crystal	space group	system	functional	total net spin on carbon atoms [electrons]	total net spin on iron atoms [electrons]	total net spin on silicon atoms [electrons]
4H-SiC	P63mc	interstitial Fe, 4H polytype, charge -1, spin 1/2, about C1 symmetry	HSE06	0.07	1.02	-0.09